First-principles data

Crystal & Space group & Functional & Remark & Calculated band gap with spin-orbit coupling [eV] \\
\hline
Ba8RhPt2In & P2/m & r²SCAN & - & 0.00 \\
cubic Ba$_2$IrNdO$_6$ & Fm$\bar{3}$m & r²SCAN & 4f levels left out & 0.00 \\
Ca4PuZr3N8 & R-3m & r²SCAN & - & 0.00 \\
rhombohedral Ag$_2$CoSe$_8$Sn$_3$ & R$\bar{3}$m & r²SCAN & - & 0.00 \\
orthorhombic Al$_6$IrPd$_5$ & Immm & r²SCAN & - & 0.00 \\
orthorhombic GeSnSr$_2$Te$_5$ & Cmc2$_1$ & HSE06 & - & 0.00 \\
tetragonal Au$_4$RuY$_5$ & P4/mmm & r²SCAN & - & 0.00 \\
tetragonal Os$_2$Si$_2$Sm & I4/mmm & r²SCAN & 4f levels left out & 0.00 \\
monoclinic Ir$_2$Mg$_2$Zn$_3$ & C2/m & r²SCAN & - & 0.00 \\
La2Mg4FePt & Amm2 & r²SCAN & - & 0.00 \\
Nb2NiTe6 & C2/m & HSE06 & - & 0.00 \\
trigonal Li$_2$N$_2$Pu & P$\bar{3}$m1 & r²SCAN & - & 0.00 \\
tetragonal NiSnSr & P4/nmm & r²SCAN & - & 0.00 \\
HfPd4Au3 & I4/mmm & r²SCAN & - & 0.00 \\
WMnRuAl & F-43m & r²SCAN & - & 0.00 \\
orthorhombic Au$_2$Ga$_3$Hf$_2$IrZr & Amm2 & r²SCAN & - & 0.00 \\
CoBiAs & P21/c & HSE06 & - & 0.00 \\
Tl3RhO6 & R-3 & r²SCAN & - & 0.00 \\
tetragonal FePt$_2$Zn & P4/mmm & r²SCAN & - & 0.00 \\
SrAu2BiSb & P21/m & r2SCAN+rVV10 & - & 0.00 \\
MgPtZn2 & Pnma & r²SCAN & - & 0.00 \\
rhombohedral As$_8$Pd$_3$Pt & R$\bar{3}$ & HSE06 & - & 0.00 \\
Au2ZnGa2 & P-3m1 & r²SCAN & - & 0.00 \\
Sc2TiIr3 & Cmmm & r²SCAN & - & 0.00 \\